First-principles data

Compound & Symmetry & Case & Functional & Remark & Result \\
\hline
MoO3 (molybdic oxide) & #62 & mobile electrons & r²SCAN with spin–orbit coupling & - & highest power factor over relaxation time (300 K) 26 ×10¹⁰ W/(m K² s); highest power factor over relaxation time (600 K) 53 ×10¹⁰ W/(m K² s); highest power factor over relaxation time (900 K) 78 ×10¹⁰ W/(m K² s) \\
MgMn4O8 & #7 & - & r²SCAN+U and HSE06 & - & highest polar longitudinal frequency 725 cm-1 \\
CsCu3O2 & P-3m1 & - & r²SCAN with spin–orbit coupling & - & undoped conductivity over relaxation time (a, 900 K) 0.00039 ×10¹⁸ per Ω m s; undoped conductivity over relaxation time (c, 900 K) 0.00011 ×10¹⁸ per Ω m s \\
AgAl3As2Se2 & #115 & - & DFT-r2SCAN & signs depend on the cell's orientation & ions' part of the Pockels coefficient (r51) -0.24 pm/V; ions' part of the Pockels coefficient (r13) 0.20 pm/V \\
niobium iron antimonide half-Heusler & - & at 300 K & DFT-r2SCAN & - & frequency below which heat is carried (50%) 108 cm-1; frequency below which heat is carried (90%) 203 cm-1 \\
BaBiVO5 & #2 & hole carriers & HSE06 with spin–orbit coupling & - & Seebeck coefficient at 900 K (doping 1e+18 per cm³) 740 μV/K; Seebeck coefficient at 900 K (doping 1e+19 per cm³) 541 μV/K; Seebeck coefficient at 900 K (doping 1e+20 per cm³) 343 μV/K; Seebeck coefficient at 900 K (doping 1e+21 per cm³) 148 μV/K \\
Dy2Cu(SO4)2(TeO3)2 & #2 & at 600 K & DFT-r2SCAN & - & frequency below which heat is carried in 100 nm grains (50%) 49 cm-1; frequency below which heat is carried in 100 nm grains (90%) 408 cm-1 \\
BiCdO2Cl & P21/m & electrons & r²SCAN with spin–orbit coupling & - & Seebeck coefficient at 900 K (doping 1e+18 per cm³) -679 μV/K; Seebeck coefficient at 900 K (doping 1e+19 per cm³) -481 μV/K; Seebeck coefficient at 900 K (doping 1e+20 per cm³) -288 μV/K; Seebeck coefficient at 900 K (doping 1e+21 per cm³) -122 μV/K \\